| Formula | Case | Theory | Remark | ⁷¹Ga QCC (C_Q) [MHz] | Quadrupole asymmetry parameter η |
|---|---|---|---|---|---|
| low-density amorphous structure of InGaZnO$_{4}$ at 4.75 grams per cubic centimetre | Ga atom (bonded to 4 O; 3.81 Å from the defect) at interstitial H (charge -1; as H on metal; nearest metals Ga at 1.6 Å, Ga at 3.3 Å, Zn at 3.5 Å, Zn at 3.5 Å and Ga at 3.6 Å) | r2SCAN | such values missed their lab check; a learned potential made the glass; usually not the lowest form at this charge; includes a lasting rearrangement of the glass | -17.2 | 0.44 |